gas-phase reaction HfI4 + Si(OH)(OSiH3)3 → Hf(OH)I3 + SiI(OSiH3)3, second reactant: a molecular model of a lone silanol; surface modeled: silica
functional: transition-state theory with Eckart tunneling on PBE0-D3(BJ)//ωB97X-D3(BJ)
remark: not checked against measurements; another of the model's groups binds in the highest saddle, which may lie too low
log10 of the high-pressure-limit rate constant (cm³ molecule⁻¹ s⁻¹) at 100 °C: -21.5
log10 of the high-pressure-limit rate constant (cm³ molecule⁻¹ s⁻¹) at 200 °C: -20.6
log10 of the high-pressure-limit rate constant (cm³ molecule⁻¹ s⁻¹) at 300 °C: -20.1
log10 of the high-pressure-limit rate constant (cm³ molecule⁻¹ s⁻¹) at 400 °C: -19.6

gas-phase abstraction reaction of SnCl4 with CH3 to give SnCl3 and CH3Cl
functional: transition-state theory with Eckart tunneling on PW6B95-D3(BJ)//ωB97X-D3(BJ)
log10 of the high-pressure-limit rate constant (cm³ molecule⁻¹ s⁻¹) at 100 °C: -16.4
log10 of the high-pressure-limit rate constant (cm³ molecule⁻¹ s⁻¹) at 200 °C: -15.6
log10 of the high-pressure-limit rate constant (cm³ molecule⁻¹ s⁻¹) at 300 °C: -15.0
log10 of the high-pressure-limit rate constant (cm³ molecule⁻¹ s⁻¹) at 400 °C: -14.6

gas-phase protolysis Si(CH3)3(N(CH3)2) + HCl → SiCl(CH3)2(N(CH3)2) + CH4
functional: transition-state theory with Eckart tunneling on ωB97M-V//ωB97X-D3(BJ)
remark: this method missed its lab check on rates
log10 of the high-pressure-limit rate constant (cm³ molecule⁻¹ s⁻¹) at 100 °C: -31.7
log10 of the high-pressure-limit rate constant (cm³ molecule⁻¹ s⁻¹) at 200 °C: -28.0
log10 of the high-pressure-limit rate constant (cm³ molecule⁻¹ s⁻¹) at 300 °C: -25.5
log10 of the high-pressure-limit rate constant (cm³ molecule⁻¹ s⁻¹) at 400 °C: -23.8

gas-phase oxidative addition of HI to Mo(CO)5 to form MoHI(CO)5
functional: transition-state theory with Eckart tunneling on PW6B95-D3(BJ)//ωB97X-D3(BJ)
remark: the same calculation in ωB97M-V missed its lab check on rates; in ωB97M-V at 300 °C it's limited by collisions, so only an upper bound; part of the path wasn't followed, so the barrier may be higher; one step's saddle wasn't found in DFT; overstated, as the saddle lies below the reactants; may be far slower at low pressure
log10 of the high-pressure-limit rate constant (cm³ molecule⁻¹ s⁻¹) at 100 °C: -9.6
log10 of the high-pressure-limit rate constant (cm³ molecule⁻¹ s⁻¹) at 200 °C: -9.6
log10 of the high-pressure-limit rate constant (cm³ molecule⁻¹ s⁻¹) at 300 °C: -9.5
log10 of the high-pressure-limit rate constant (cm³ molecule⁻¹ s⁻¹) at 400 °C: -9.5

gas-phase protolysis Rh(Me-amd)(CO)2 + HCl → RhCl(CO)2 + HMe-amd, HMe-amd: N,N'-dimethylacetamidine, Me-amd: N,N'-dimethylacetamidinate
functional: transition-state theory with Eckart tunneling on ωB97M-V//ωB97X-D3(BJ)
remark: this method missed its lab check on rates; overstated, as the saddle lies below the reactants; the pair may be trapped as a complex
log10 of the high-pressure-limit rate constant (cm³ molecule⁻¹ s⁻¹) at 100 °C: -13.2
log10 of the high-pressure-limit rate constant (cm³ molecule⁻¹ s⁻¹) at 200 °C: -12.3
log10 of the high-pressure-limit rate constant (cm³ molecule⁻¹ s⁻¹) at 300 °C: -12.5
log10 of the high-pressure-limit rate constant (cm³ molecule⁻¹ s⁻¹) at 400 °C: -12.7

gas-phase reaction SiCl3(CH2CH2CH3) + B(OH)(OSiH3)2 → SiCl2(CH2CH2CH3)(OB(OSiH3)2) + HCl, second reactant: a molecular model of boron's hydroxyl; surface modeled: silica
functional: transition-state theory with Eckart tunneling on ωB97M-V//ωB97X-D3(BJ)
remark: not checked against measurements; part of the path wasn't followed, so the barrier may be higher
log10 of the high-pressure-limit rate constant (cm³ molecule⁻¹ s⁻¹) at 100 °C: -29.4
log10 of the high-pressure-limit rate constant (cm³ molecule⁻¹ s⁻¹) at 200 °C: -26.7
log10 of the high-pressure-limit rate constant (cm³ molecule⁻¹ s⁻¹) at 300 °C: -24.9
log10 of the high-pressure-limit rate constant (cm³ molecule⁻¹ s⁻¹) at 400 °C: -23.6

gas-phase reaction Hf(CH3O)(MeCp)2(CH3) + SiH3OH → Hf(OSiH3)(MeCp)2(CH3) + CH3OH, second reactant: a molecular model of a lone silanol, in its smallest model; surface modeled: silica
functional: transition-state theory with Eckart tunneling on PW6B95-D3(BJ)//ωB97X-D3(BJ)
remark: not checked against measurements; overstated, as the saddle lies below the reactants
log10 of the high-pressure-limit rate constant (cm³ molecule⁻¹ s⁻¹) at 100 °C: -15.2
log10 of the high-pressure-limit rate constant (cm³ molecule⁻¹ s⁻¹) at 200 °C: -15.4
log10 of the high-pressure-limit rate constant (cm³ molecule⁻¹ s⁻¹) at 300 °C: -15.5
log10 of the high-pressure-limit rate constant (cm³ molecule⁻¹ s⁻¹) at 400 °C: -15.6

gas-phase reaction HCl + SiH(NH2)3 → H2 + SiCl(NH2)3, second reactant: a molecular model of a hydride on nitride; surface modeled: silicon nitride
functional: transition-state theory with Eckart tunneling on r²SCAN-D4//ωB97X-D3(BJ)
remark: not checked against measurements
log10 of the high-pressure-limit rate constant (cm³ molecule⁻¹ s⁻¹) at 100 °C: -23.6
log10 of the high-pressure-limit rate constant (cm³ molecule⁻¹ s⁻¹) at 200 °C: -21.4
log10 of the high-pressure-limit rate constant (cm³ molecule⁻¹ s⁻¹) at 300 °C: -20.0
log10 of the high-pressure-limit rate constant (cm³ molecule⁻¹ s⁻¹) at 400 °C: -19.0

gas-phase abstraction reaction of GaF3 with CH3 to give GaF2 and CH3F
functional: transition-state theory with Eckart tunneling on PW6B95-D3(BJ)//ωB97X-D3(BJ)
log10 of the high-pressure-limit rate constant (cm³ molecule⁻¹ s⁻¹) at 100 °C: -24.4
log10 of the high-pressure-limit rate constant (cm³ molecule⁻¹ s⁻¹) at 200 °C: -21.8
log10 of the high-pressure-limit rate constant (cm³ molecule⁻¹ s⁻¹) at 300 °C: -20.0
log10 of the high-pressure-limit rate constant (cm³ molecule⁻¹ s⁻¹) at 400 °C: -18.8

gas-phase oxidative addition of NH3 to CuI to form CuH(NH2)I
functional: transition-state theory with Eckart tunneling on PBE0-D3(BJ)//ωB97X-D3(BJ)
remark: the same calculation in ωB97M-V missed its lab check on rates; needs a change of spin, so may be far slower; may be far slower at low pressure; the pair may be trapped as a complex; a path in another spin may be far faster
log10 of the HPL rate coefficient (cm³ molecule⁻¹ s⁻¹) on the triplet PES at 100 °C: -46.9
log10 of the HPL rate coefficient (cm³ molecule⁻¹ s⁻¹) on the triplet PES at 200 °C: -39.6
log10 of the HPL rate coefficient (cm³ molecule⁻¹ s⁻¹) on the triplet PES at 300 °C: -34.7
log10 of the HPL rate coefficient (cm³ molecule⁻¹ s⁻¹) on the triplet PES at 400 °C: -31.2

ligand-exchange pathway from ReF6 + Al(CH3)3 to Re(CH3)F5 + Al(CH3)2F in the gas phase
functional: transition-state theory with Eckart tunneling on r²SCAN-D4//ωB97X-D3(BJ)
remark: not checked against measurements; strong spin-orbit coupling is left out
log10 of the high-pressure-limit rate constant (cm³ molecule⁻¹ s⁻¹) at 100 °C: -16.1
log10 of the high-pressure-limit rate constant (cm³ molecule⁻¹ s⁻¹) at 200 °C: -15.8
log10 of the high-pressure-limit rate constant (cm³ molecule⁻¹ s⁻¹) at 300 °C: -15.6
log10 of the high-pressure-limit rate constant (cm³ molecule⁻¹ s⁻¹) at 400 °C: -15.5

gas-phase oxidative addition MoCp2 + CH3OH → MoH(CH3O)Cp2
functional: transition-state theory with Eckart tunneling on PBE0-D3(BJ)//ωB97X-D3(BJ)
remark: the same calculation in ωB97M-V missed its lab check on rates; needs a change of spin, so may be far slower; may be far slower at low pressure
base-10 logarithm of the bimolecular rate constant in cm³ molecule⁻¹ s⁻¹ for the singlet path at 100 °C in the high-pressure limit: -22.3
base-10 logarithm of the bimolecular rate constant in cm³ molecule⁻¹ s⁻¹ for the singlet path at 200 °C in the high-pressure limit: -20.9
base-10 logarithm of the bimolecular rate constant in cm³ molecule⁻¹ s⁻¹ for the singlet path at 300 °C in the high-pressure limit: -19.9
base-10 logarithm of the bimolecular rate constant in cm³ molecule⁻¹ s⁻¹ for the singlet path at 400 °C in the high-pressure limit: -19.1